- Mn₂Pt₅Zn, (100) film, about 8 Å thick ({110} on the underlying cubic axes): BEEF-vdW electron work function 4.9 eV
- tetragonal MnPd₂Te₄ (I4₁/amd), Sb replacing Te (Sb_Te), 1 in 16: PBEsol cell length a 7.834 Å, lattice parameter c 11.05 Å, avg. dopant–NN distance (4 neighbors) 2.651 Å, atomic volume change ΔΩ/Ω0 -0.058 %
- monoclinic germanium carbide (GeC) (P2/m), sheet, 3 layers: PET-OMat-S+D3(BJ) (machine-learned potential) cleavage energy Ecl 0.4 J m⁻²
- tetragonal FeGeRh₂ (I4/mmm), (100) surface plane, 4.0 Å film: HSE06 (remark: doubtful: it includes the strain energy of another functional's geometry) specific surface energy 1.9 J m⁻²
- orthorhombic B₃C₅U₄ (Pmm2): optB86b-vdW (remark: doubtful: it includes the strain energy of another functional's geometry) ΔHf -0.4 eV/atom
- rhombohedral AgSb₃ (R3̄m), (112̄0) surface plane, 12.6 Å film: LDA (remark: doubtful: it includes the strain energy of another functional's geometry) specific surface energy 0.7 J m⁻²
- SrBi2S4 (R-3m): HSE06+D3(BJ) calculated largest eigenvalue gap in the neighborhood of the Fermi level 1.770 eV, calculated E_LUMO − E_HOMO 1.770 eV
- rhombohedral C₂MoTaV (R3m), (112̄0) surface plane, 4.5 Å film: MACE-MPA-0 (machine-learned potential) specific surface energy 2.9 J m⁻²
- monoclinic Ba₄I₅Sb (C2/m), (100) surface plane, 10.1 Å film: PBEsol ionisation energy 4.1 eV
- Cd3Hg2Se2Te3 (Cm), (010) surface, 6.7 Å film: SCAN+rVV10 (remark: doubtful: it includes the strain energy of another functional's geometry) specific surface energy 0.3 J m⁻²
- orthorhombic Al₆TaW₄ (Amm2): PBEsol (remark: doubtful: the cell and its end members may not have kept one structure) Ta₅Al₆–W₅Al₆ mixing energy (Cmmm endmembers as reference) -1.824 meV per atom
- cubic Mo₃Ni (Pm3̄n), Pb replacing Mo (Pb_Mo), 1 in 24: LDA (remark: doubtful: it includes the strain energy of another functional's geometry) substitution energy 2.1 eV